Within HSE06, interstitial oxygen near the interface between amorphous SiO2 and the underlying amorphous InGaZnO4 (1.1 Å deep in the amorphous InGaZnO4 measured from interface #2, number of bonds: 3 to In for charge +2 e, 1 to Ga and 2 to Zn for charge -2 e) (remark: one site in one model; the glass itself may hold the carrier; the defect moves or rebonds away from this site; not converged with the cell's size; this method missed its lab check; includes rebonding) is found to have an ε_vert(+2→+1) − E_VBM(a-InGaZnO4) of 2.46 eV, an E_rel (q: +2 → +1, after the vertical transition) of 1.78 eV and a mass-weighted distortion ΔQ (+2/+1) of 7.6 amu^½ Å.